First-principles data

## ZnCdSn₂P₃As [P1, #1], -1% biaxial strain in the (001) plane
DD-r²SCANH results
calculated direct band gap: 1.192 eV